Computed values

compound, system, theory, average nearest-neighbor distance [Å], geometric slab thickness excluding atomic radii [Å], minimum interatomic distance [Å]
NaCl-type NpAs, "(001) surface plane, 5.7 Å film", DFT (PBEsol), 2.862, 3.372, 2.862